Simulation summary

An O atom (bonded to 2 Ga and 1 Zn; 3.23 Å from the defect) at an O vacancy (charge 0; the missing O was bonded to 2 In, 1 Ga and 1 Zn; nearest metals In at 1.9 Å, Zn at 2.0 Å, Ga at 2.0 Å, In at 2.1 Å and Zn at 3.3 Å) in amorphous InGaZnO4 was studied in r2SCAN (remark: such values missed their lab check; a learned potential made the glass), where its quadrupole coupling C_Q of ¹⁷O equals 4.34 MHz and its field-gradient asymmetry η equals 0.31.